## Na3ErSc2Se6 in C2/m
r2SCAN results
energy separation ΔE to the next valence band: 0.00 eV

## C11H15BF2 in P-1
r²SCAN+rVV10 results
energy separation ΔE to the next valence band: 0.29 eV

## W2AgYO8 in #2
r2SCAN results
energy separation ΔE to the next valence band: 1.16 eV

## C9H11Cl3N2O5 in #2
r²SCAN+rVV10 results
energy separation ΔE to the next valence band: 0.22 eV

## LaO2H2Cl in #62
r2SCAN results
energy separation ΔE to the next valence band: 0.00 eV

## C6H14Cl2N2O2Zn in P-1
r²SCAN+rVV10 results
energy separation ΔE to the next valence band: 0.01 eV

## Sr4P2Te in #227
r²SCAN+rVV10 results
energy separation ΔE to the next valence band: 0.00 eV

## TiNa2Cs2Te4 in #21
r²SCAN+rVV10 results
energy separation ΔE to the next valence band: 0.59 eV

## PaCsO3 in #221
r2SCAN results
energy separation ΔE to the next valence band: 0.00 eV

## C6H16AuBF4N4 in #15
r²SCAN+rVV10 results
energy separation ΔE to the next valence band: 1.18 eV

## ReRb2H9 in #189
r2SCAN results
energy separation ΔE to the next valence band: 0.00 eV

## C6H4Br2 in #14
r²SCAN+rVV10 results
energy separation ΔE to the next valence band: 0.00 eV

## C12H12N2O3 in #2
r²SCAN+rVV10 results
energy separation ΔE to the next valence band: 0.05 eV

## Ag5KS3 in #190
r2SCAN results
energy separation ΔE to the next valence band: 0.00 eV

## BaYAuTe2Se in Cmcm
r²SCAN+rVV10 results
energy separation ΔE to the next valence band: 0.14 eV

## Cd2Na2PoO6 in #12
r2SCAN results
energy separation ΔE to the next valence band: 0.18 eV

## NaTlTiF6 in P312
r2SCAN results
energy separation ΔE to the next valence band: 1.65 eV

## S2O6I2F2 in #19
r²SCAN+rVV10 results
energy separation ΔE to the next valence band: 0.00 eV

## C2H10Ga2Ge4N2O12 in #2
r²SCAN+rVV10 results
energy separation ΔE to the next valence band: 0.00 eV

## BaKI2Br in #63
r²SCAN+rVV10 results
energy separation ΔE to the next valence band: 0.10 eV

## In10Pb6S21 in #12
r2SCAN results
energy separation ΔE to the next valence band: 0.11 eV

## ordered BaBr0.5Cl1.5 in #115
r²SCAN+rVV10 results
energy separation ΔE to the next valence band: 0.00 eV

## SrNa6Cl8 in #225
r²SCAN+rVV10 results
energy separation ΔE to the next valence band: 0.00 eV

## AuIn5Te8 in P-42m
r²SCAN+rVV10 results
energy separation ΔE to the next valence band: 0.00 eV